First-principles data

double half-Heusler Ti2Ni2InSb by r2SCAN+rVV10 → hole effective mass (harmonic mean over directions) 0.892 m0
Pd6SiSb2 in P-62m, (10-10) surface, 6.0 Å film by HSE06 → computed bandgap 0.00 eV
Ti2CO, (110)-oriented slab, approximately 8 Å thick by HSE06 → E_vac − EF 3.11 eV
MgCo3Al2, (110)-oriented slab, approximately 8 Å thick by LDA → magnetic moment per atom 0.23 μB/atom